First-principles data

harmonic transition-state theory on rev-vdW-DF2 gives CH3C(C)C(C)CH* + O* -> CH2C(C)C(C)CH* + OH* on Ru (10-11) (remark: this method missed its lab check on barriers; the barrier may be too low, as DFT didn't follow the whole path) a log10 of the forward rate coefficient in s⁻¹ per surface site at 200 °C, for unit coverages of the reactants of 0.4, a log10 of the forward rate coefficient in s⁻¹ per surface site at 300 °C, for unit coverages of the reactants of 2.5, a log10 of the forward rate coefficient in s⁻¹ per surface site at 400 °C, for unit coverages of the reactants of 4.0 and a log10 of the reverse rate coefficient in s⁻¹ per surface site at 300 °C, for unit coverages of the reacting species of 5.6.

harmonic transition-state theory on RPBE//rev-vdW-DF2 gives the reaction CCCC* → 2 C2* on Ir(111) a log10(kf/s⁻¹) at 200 °C of -0.4, a log10(kf/s⁻¹) at 300 °C of 2.0, a log10(kf/s⁻¹) at 400 °C of 3.7 and a log10 of the reverse rate coefficient in s⁻¹ per surface site at 300 °C, for unit coverages of the reacting species of 2.2.

harmonic transition-state theory on rev-vdW-DF2 gives NHNH* dissociation to NHN* + H* at the (110) surface of molybdenum (remark: this method missed its lab check on barriers) a log10(kf/s⁻¹) at 200 °C of 2.8, a log10(kf/s⁻¹) at 300 °C of 4.7, a log10(kf/s⁻¹) at 400 °C of 6.0, a log10 of the reverse rate coefficient in s⁻¹ per surface site at 300 °C, for unit coverages of the reacting species of -0.8 and a log10 of the reaction probability per incident gas molecule at 300 °C of 0.0.

harmonic transition-state theory on optB88-vdW//rev-vdW-DF2 predicts that the formation of Rh(Me-amd)* and O* from RhO(Me-amd)* on the (111) surface of rhodium (Me-amd: N,N'-dimethylacetamidinate) (remark: the same calculation in rev-vdW-DF2 missed its lab check on barriers) has a log10(kf/s⁻¹) at 200 °C of 9.6, a log10(kf/s⁻¹) at 300 °C of 10.3, a log10(kf/s⁻¹) at 400 °C of 10.8 and a log10 of the reverse rate coefficient in s⁻¹ per surface site at 300 °C, for unit coverages of the reacting species of 11.2.